{"compound": "MnPt2Se6", "system": "neutral Se-on-Pt antisite in a sheet, 27-atom cell, from the pure elements", "method": "mBEEF", "remark": "doubtful: it includes the strain energy of another functional's geometry", "E_form [eV]": 2.3}
{"compound": "Rh3W", "space_group": "C2/m", "system": "neutral antisite tungsten on the rhodium sublattice (W_Rh) (site 2 of 3), 32-atom cell, Rh-rich", "method": "r2SCAN", "E_form [eV]": 1.8}
{"compound": "Sc4CN", "space_group": "P2/m", "system": "neutral vacant nitrogen site (Va_N), 24-atom cell, from the pure elements", "method": "HSE06", "remark": "doubtful: it includes the strain energy of another functional's geometry", "E_form [eV]": 4.6}
{"compound": "NiPt6Mg5", "space_group": "Immm", "system": "neutral vacant magnesium site (Va_Mg) (site 3 of 3), 36-atom cell, from the pure elements", "method": "PET-OMat-S (machine-learned potential)", "E_form [eV]": 2.6}
{"compound": "NiRhNb6", "space_group": "Pm-3", "system": "neutral antisite niobium on the nickel sublattice (Nb_Ni), 32-atom cell, from the pure elements", "method": "r2SCAN", "E_form [eV]": 0.4}
{"compound": "La2Ir4CuSi3", "space_group": "P-4m2", "system": "neutral Ir vacancy (site 1 of 3), 30-atom cell, from the pure elements", "method": "HSE06", "remark": "doubtful: it includes the strain energy of another functional's geometry", "E_form [eV]": 3.2}
{"compound": "WTi", "space_group": "R3", "system": "neutral hydrogen at an interstitial site (H_i), 32-atom cell, W-rich", "method": "PBEsol", "E_form [eV]": -0.8}
{"compound": "Ga5ZnAg6", "space_group": "C2/m", "system": "neutral antisite gallium on the silver sublattice (Ga_Ag) (site 2 of 2), 36-atom cell, from the pure elements", "method": "LDA", "remark": "doubtful: it includes the strain energy of another functional's geometry", "E_form [eV]": 0.2}
{"compound": "BaSn5Te6", "space_group": "C2/m", "system": "neutral Te vacancy (site 2 of 2), 36-atom cell, from the pure elements", "method": "rev-vdW-DF2", "remark": "doubtful: it includes the strain energy of another functional's geometry", "E_form [eV]": 2.1}
{"compound": "AgMnTiS4", "space_group": "Imma", "system": "neutral Mn interstitial, 28-atom cell, from the pure elements", "method": "HSE06", "remark": "doubtful: it includes the strain energy of another functional's geometry", "E_form [eV]": -0.9}
{"compound": "Zn4Hg2S3Se3", "space_group": "P1", "system": "neutral vacant mercury site (Va_Hg) (next to 4 S), 24-atom cell, from the pure elements", "method": "TM", "remark": "doubtful: it includes the strain energy of another functional's geometry", "E_form [eV]": 2.4}
{"compound": "RhIr3La2Ge4", "space_group": "P-4m2", "system": "neutral vacant lanthanum site (Va_La), 30-atom cell, from the pure elements", "method": "PET-OMat-S (machine-learned potential)", "E_form [eV]": 4.1}